First-principles data

- orthorhombic PbIn2S4 (Pnma, orthorhombic): r²SCAN+rVV10 formation energy from the elements -0.8 eV per atom